First-principles data

Calculations on the reaction Ti(N(CH3)2)2Cl2* → Ti(N(CH3)2)Cl2* + N(CH3)2* on Si-terminated C54-TiSi2(111) precovered with 13.9 H per nm² (surface cell area 1.36 nm²) with RPBE//rev-vdW-DF2 (remark: the surface itself rearranges; the layer rearranges into a higher form than its reference, and a lower one may exist; may include a further rebuilding of the surface; getting through the layer probably has a higher barrier; it binds differently on the clean surface) yield a transition-state destabilisation relative to the clean surface, both energies referenced to the gas (positive = less stable) of 1.56 eV.
Calculations on the reaction Ru(acac)2(CO)2* + H* → Ru(acac)(CO)2* + Hacac* on Ru(10-15) precovered with 8.9 H per nm² (1.69 nm² cell, Hacac: acetylacetone (enol), acac: acetylacetonate) with rev-vdW-DF2 (remark: this method missed its lab check on clean surfaces' barriers; the clean surface was searched harder than the layer; DFT didn't follow the whole path; it binds differently on the clean surface; the clean surface's cell may differ in width; the clean surface's value is doubtful) yield a transition-state destabilisation relative to the clean surface, both energies referenced to the gas (positive = less stable) of 1.63 eV.
With RPBE//rev-vdW-DF2, we obtain for the reaction Rh(acac)(cod)* + O* → Rh(CH3C(O)CHC(CH2)O)(cod)* + OH* on Rh(111) precovered with 5.1 O per nm² (1.57 nm² cell, acac: acetylacetonate, cod: 1,5-cyclooctadiene) (remark: the clean surface's cell may differ in width) a transition-state destabilisation relative to the clean surface, both energies referenced to the gas (positive = less stable) of 1.34 eV.
With RPBE//rev-vdW-DF2, we obtain for the reaction Ti(N(CH3)2)2Cl2* → Ti(CH3NCH2)(N(CH3)2)Cl2* + H* on Al-terminated Al3Ti(110) precovered with 5.0 C2H5 per nm² (surface cell area 1.4 nm²) (remark: the barrier may be too high, as the path starts above the reactants' lowest state; the program warned about an electronic state; the layer rearranges into a higher form than its reference, and a lower one may exist; it binds differently on the clean surface) a transition-state destabilisation relative to the clean surface, both energies referenced to the gas (positive = less stable) of 1.51 eV.
Calculations on the reaction Pt(PF3)2* → Pt(PF3)* + PF3* on Si-terminated PtSi(011) (axes b < a < c) precovered with 10.1 Si per nm² (surface cell area 1.58 nm²) with r²SCAN+rVV10//rev-vdW-DF2 (remark: the same calculation in rev-vdW-DF2 missed its lab check on clean surfaces' barriers; it binds differently on the clean surface) yield a transition-state destabilisation relative to the clean surface, both energies referenced to the gas (positive = less stable) of -0.49 eV.
Calculations on the dissociation of CH3* into CH2* and H* on the Si-terminated NiSi2(111) surface precovered with 15.6 Si atoms/nm² (surface cell area 1.15 nm²) with optB88-vdW//rev-vdW-DF2 (remark: the same calculation in rev-vdW-DF2 missed its lab check on clean surfaces' barriers; the barrier may be too high, as the path starts above the reactants' lowest state; the surface itself rearranges) yield a transition-state destabilisation relative to the clean surface, both energies referenced to the gas (positive = less stable) of 0.09 eV.
With RPBE//rev-vdW-DF2, we obtain for WO2Cl2(a) → WO2Cl(a) + Cl(a) on Si-terminated t-WSi2(112) predosed to a coverage of 18.5 W atoms/nm² (surface cell area 1.24 nm²) (remark: the surface itself rearranges; the layer is metastable; the clean surface's value is doubtful) a transition-state destabilisation relative to the clean surface, both energies referenced to the gas (positive = less stable) of -5.08 eV.
With RPBE//rev-vdW-DF2, we obtain for the reaction Co(iPr-dad)2* → Co(CH3CH(CH3)NCHCNCH(CH3)CH3)(iPr-dad)* + H* on Co/Si-terminated CoSi(100) precovered with 5.1 Cl per nm² (1.56 nm² cell, iPr-dad: 1,4-diisopropyl-1,4-diazabutadiene) (remark: the barrier may be far too high, as the path may not begin at the reactant's lowest pose; it binds differently on the clean surface) a transition-state destabilisation relative to the clean surface, both energies referenced to the gas (positive = less stable) of 1.08 eV.
Calculations on the reaction Ir(cyclo[CCH2CH2CHCHCH2CH2CH])(MeCp)* → Ir(MeCp)* + cyclo[CCH2CH2CHCHCH2CH2CH]* on Ir(111) precovered with 3.7 N per nm² (surface cell area 1.61 nm²) with r²SCAN+rVV10//rev-vdW-DF2 (remark: the same calculation in rev-vdW-DF2 missed its lab check on clean surfaces' barriers; DFT didn't follow the whole path; the clean surface's cell may differ in width; the clean surface's value is doubtful) yield a transition-state destabilisation relative to the clean surface, both energies referenced to the gas (positive = less stable) of 0.93 eV.
Calculations on Mo(CH2CHCHCH2)3* + O* → Mo(CH2CHCHCH2)2(CH2CHCCH2)* + OH* on Mo(110) (9.1 O/nm² precoverage) (surface cell area 1.75 nm²) with optB88-vdW//rev-vdW-DF2 (remark: the same calculation in rev-vdW-DF2 missed its lab check on clean surfaces' barriers; the clean surface's cell may differ in width) yield a transition-state destabilisation relative to the clean surface, both energies referenced to the gas (positive = less stable) of 3.32 eV.
Calculations on Si2Cl6* → SiCl2SiCl3* + Cl* on I-precovered, Si-terminated NbSi2(10-12) (5.2 I/nm²) (surface cell area 1.53 nm²) with r²SCAN+rVV10//rev-vdW-DF2 (remark: the same calculation in rev-vdW-DF2 missed its lab check on clean surfaces' barriers; DFT didn't follow the whole path; it binds differently on the clean surface) yield a transition-state destabilisation relative to the clean surface, both energies referenced to the gas (positive = less stable) of 0.87 eV.
With optB88-vdW//rev-vdW-DF2, we obtain for the reaction Ru(Me-amd)2(CO)2* → Ru(CH3NC(CH3)NCH2)(Me-amd)(CO)2* + H* on Al-terminated RuAl(100) precovered with 13.6 H per nm² (1.61 nm² cell, Me-amd: N,N'-dimethylacetamidinate) (remark: the same calculation in rev-vdW-DF2 missed its lab check on clean surfaces' barriers; it binds differently on the clean surface) a transition-state destabilisation relative to the clean surface, both energies referenced to the gas (positive = less stable) of -2.02 eV.
Calculations on the reaction ScCp2Cl* → Sc(cyclo[CCHCHCHCH])CpCl* + H* on Al/Sc-terminated Al3Sc(111) precovered with 10.3 H per nm² (surface cell area 2.03 nm²) with RPBE//rev-vdW-DF2 yield a transition-state destabilisation relative to the clean surface, both energies referenced to the gas (positive = less stable) of 0.77 eV.
Calculations on the reaction Al(C2H5)3* → Al(C2H5)2* + C2H5* on Al-terminated θ-CuAl2(001) precovered with 1.1 hfac per nm² (1.83 nm² cell, hfac: hexafluoroacetylacetonate) with RPBE//rev-vdW-DF2 (remark: the surface itself rearranges; the clean surface's cell may differ in width) yield a transition-state destabilisation relative to the clean surface, both energies referenced to the gas (positive = less stable) of 0.30 eV.